Calculated properties

MACE-MPA-0 (machine-learned potential) gives AlAgSe2O8 (space group C2/m) an energy of formation of -1.2 eV per atom.
DFT (PBEsol) predicts that NbBi2NaO6(010) (space group P2_1/c) (12.1 Å slab) has an ionization potential of 5.8 eV.